DFT results

The reaction C8H17S* + H2O → OctSH + OH* at a full inhibitor layer of 1-octanethiol (bound by OctSH → C8H17S* + ½ H2; 6.1 per nm²) on W (110), bare (1.48 nm² supercell) was studied in optB88-vdW//r²SCAN+rVV10 (remark: r2SCAN+rVV10 missed its lab check on layers' densities and losses; a higher saddle may lie on the way; other bonds change too), where its largest barrier from any local minimum along the path equals 0.71 eV.
The reaction HfCp(NMe2)3 → Hf(C5H5)(NMe2)2* + NMe2* (HfCp(NMe2)3 = (cyclopentadienyl)tris(dimethylamido)hafnium) at a full inhibitor layer of 1-octanethiol (bound by OctSH → C8H17S* + ½ H2; 5.7 per nm²) on Ru (0001), bare (1.57 nm² supercell) was studied in rev-vdW-DF2//r²SCAN+rVV10 (remark: not checked against measurements; a structure isn't fully relaxed; a surface atom is drawn up, over an unknown barrier; from a constrained structure, not a true saddle; the inhibitors move aside, over an unknown barrier), where its ETS − E(separated reactants) equals 7.73 eV, its activation barrier from the adsorbed state equals 8.17 eV and its shift of the transition-state energy by the inhibitor, inhibited less uninhibited surface, each at its best site equals 9.50 eV.